Calculated properties

At the transition-state theory on r2SCAN+rVV10 level, (cyclopentadienyl)trimethoxohafnium adsorbed on bare Mo(110) (1.12 nm² cell) shows an Arrhenius E<sub>a</sub> for molecular desorption at 250 °C of 3.27 eV, a log10(A<sub>des</sub> / s⁻¹) for molecular desorption at 250 °C of 23.1, a log10(k<sub>des</sub>/s⁻¹) for molecular desorption at 150 °C of -15.9, a log10(k<sub>des</sub>/s⁻¹) for molecular desorption at 250 °C of -8.4, a log10(k<sub>des</sub>/s⁻¹) for molecular desorption at 350 °C of -3.4 and a log10(k<sub>des</sub>/s⁻¹) for molecular desorption at 450 °C of 0.2.

According to HSE06 on r2SCAN geometries, an O atom (bonded to 2 In and 1 Ga; 3.12 Å from the defect) at interstitial H (charge -1; as H on metal; nearest metals Zn at 1.6 Å, Zn at 1.7 Å, Ga at 3.0 Å, In at 3.1 Å and Zn at 3.1 Å) in amorphous InGaZnO4 of low density (5.24 g/cm³) (remark: such values missed their lab check; a learned potential made the glass; usually not the lowest form at this charge; includes a lasting rearrangement of the glass; the sign means little, as η is near 1) has an electric quadrupole coupling constant C_Q of the O-17 nucleus of 4.72 MHz.

According to ωB97M-V/SMD//B3LYP-D4, the second intermediate in the aqueous cleavage of the Si-N bond of Si(NH2)F2-NH2 (a cluster model of silicon nitride) by HF with H3O⁺ (3 further explicit waters, etchant at 1 mol/L, its parts already together, associative path; at this point: adduct) has a Wiberg bond order between the central Si and the leaving N of 0.45, an intrinsic atomic orbital (IAO) charge on the Si center of 1.97 e and an IAO charge on the leaving N of -0.78 e.

According to DFT-PBEsol, Ni substituting for Al at the Σ5 (310)[001] symmetric tilt grain boundary in CsCl-type RuAl (3.55 solute atoms per nm²) (remark: the functionals differ on the solute's moment) has a m_Ni, magnetic moment of the Ni solute of 0.00 μ_B.

At the transition-state theory on optB88-vdW//r2SCAN+rVV10 level, the reaction O-H* + Ru(dmbd)(CO)3 → O-Ru(CO)3(dmbd·H)* (Ru(dmbd)(CO)3 = tricarbonyl(2,3-dimethylbutadiene)ruthenium) on amorphous MoO<sub>3</sub> with 4.1 OH/nm² (model of the native oxide on Mo) (surface cell area 1.46 nm², p = 10 Pa) (remark: r2SCAN+rVV10 missed its lab check on sticking probabilities; a lower path may exist; a structure isn't fully relaxed; an electron probably moves on adsorption; one patch of a glass that a learned potential made; the path was followed in a higher electronic state; the product can fall back, so it assumes a further step that takes 1 s) shows a log10 of net reaction events per site per second at 150 °C, disregarding competing reactions of -1.1, a log10 of net reaction events per site per second at 250 °C, disregarding competing reactions of -3.7, a log10 of net reaction events per site per second at 350 °C, disregarding competing reactions of -5.4 and a log10 of net reaction events per site per second at 450 °C, disregarding competing reactions of -6.7.

At the transition-state theory on optB88-vdW//r2SCAN+rVV10 level, the reaction Mo(CO)6 → Mo(CO)5* + CO* at a full inhibitor layer of hexafluoroacetylacetone (enol) (bound by Hhfac → C5HO2F6* + ½ H2; 2.0 per nm²) on bare W(110) (1.48 nm² cell, gas at 10 Pa) (remark: not checked against measurements; from a constrained structure, not a true saddle; the inhibitors move aside, over an unknown barrier; the product can fall back, so it assumes a further step that takes 1 s; the top may be a constrained point on the way into the layer; with estimated vibrations) shows a log10 of net reaction events per site per second at 150 °C, disregarding competing reactions of -8.0, a log10 of net reaction events per site per second at 250 °C, disregarding competing reactions of -9.5 and a log10 of net reaction events per site per second at 350 °C, disregarding competing reactions of -10.4.

According to optB88-vdW//rev-vdW-DF2, the reaction Co(iPr-amd)2* → Co(iPr-amd)* + iPr-amd* on Co(0001) (iPr-amd: N,N'-diisopropylacetamidinate) (remark: the same calculation in rev-vdW-DF2 missed its lab check; DFT didn't follow the whole path) has a forward activation barrier from the adsorbed reactant of 0.79 eV and a transition-state energy referenced to the vapor-phase reactant of -2.44 eV.

According to PBE0-D3(BJ), the gas-phase reaction Mo(CF3)Cl5 → MoCl5 + CF3 has a Mo-C bond length to the leaving ligand in the reactant of 2.244 angstrom, a total Mayer-Wiberg bond order to the leaving ligand of 0.66, a relaxed force constant of the cleaved bond, before cleavage of 137 N/m, a net charge on the dissociating ligand in the undissociated reactant from Bader analysis of -0.22 e and an electronic dissociation energy with fragments kept at their geometries in the reactant of 100 kJ/mol.

According to rev-vdW-DF2, N<sub>2</sub>H<sub>4</sub> adsorbed on the Ru(0001) surface precovered with 5.9 × 10^14 NH/cm² (supercell area of 1.02 nm²) has a net QTAIM charge on the adsorbate of 0.13 e, a work-function difference between the surface with and without the adsorbate of -0.88 eV and a maximum harmonic vibrational wavenumber of the adsorbate of 3341 cm^-1.

At the scalar-relativistic Hartree-Fock level, an isolated Mg⁰–Fe⁰ atom pair (lowest-lying state found, central collision (b = 0), energy in the centre-of-mass frame) (remark: not checked against measurements) shows an apsis of the collision at 3000 eV of 0.281 angstrom.

At the rev-vdW-DF2//r2SCAN+rVV10 level, the reaction HBr(g) → HBr(surface, split or whole) on initially clean monoclinic ZrO<sub>2</sub>(-111) with 3.0 HBr per nm² adsorbed (1.33 nm² supercell) (remark: not checked against measurements; a rebuilt layer, which a real surface needn't reach) shows a cumulative average reaction energy up to this coverage, starting from zero of -1.77 eV and an avg. reaction energy, initial coverage 1.5 nm⁻², final coverage as stated of -1.60 eV.

According to DFT-r2SCAN, orthorhombic antipolar ZrO<sub>2</sub> (space group No. 61, Pbca) containing barium on 9.38% of its cation sites and charge-balancing oxygen vacancies on 4.69% of its O sites (σ = 0, single SQS configuration, Zr<sub>29</sub>Ba<sub>3</sub>O<sub>61</sub>) (remark: not checked against measurements) has a smallest pseudocubic lattice constant of 5.086 angstrom, a second-longest pseudocubic lattice parameter of 5.211 angstrom and a maximum pseudocubic lattice parameter of 5.308 angstrom.

According to DD-RSH-CAM, a substitutional chromium impurity at the gallium site in monoclinic gallia (4i site, CN = 6 (O), mean d = 2.00 Å) has a shortest Cr–O bond length, q = 0 of 1.96 angstrom and a Cr displacement from the ideal lattice site, charge state 0 of 0.05 angstrom.

According to PBE0-D3(BJ)//ωB97X-D3(BJ), the gas-phase ion-pair formation e⁻ + BMe2(SMe) → BMe(SMe)⁺ + CH3⁻ + e⁻ (remark: not checked against measurements) has a thermochemical reaction threshold ΔE(0 K) of 10.71 eV.

At the r2SCAN+rVV10 level, a C atom (bonded to 3 H and N; one of 8 alike) of intact adsorbed Zr(NMe2)4 on (OH + H)/Si(100)-(2×1) (one pair per dimer, all OH on one side of the row) (surface coverage 0.85 nm⁻²) (remark: at best metastable, as a reacted form is lower) shows a length of the shortest carbon–hydrogen bond of 1.09 angstrom, a largest bonded C–H distance of 1.10 angstrom, a carbon–nitrogen bond length of 1.46 angstrom and a height above the topmost non-hydrogen atom of the adsorbate-free surface of 0.9 angstrom.

At the DFT-r2SCAN level, vacancy-assisted diffusion of substitutional zinc on aluminum sites in alpha-aluminium oxide [R-3c] (path: the lowest for long-range travel along one line, charge -4) (remark: the pair may not be bound; a rival form or path lies close; not checked against measurements) shows a volume of migration, defined as +∂E<sub>m</sub>/∂p of 4.3 Å³, a strain derivative of the migration barrier for biaxial strain in the (001) plane (tensile positive) of -148 meV/%, a lower limit over orientations of the slope of hopping barrier versus tensile strain, uniaxial loading along [100] of -153 meV/% and a max. dE_m/dε over orientations (uniaxial stress ∥ [100], tensile ε > 0) of 34 meV/%.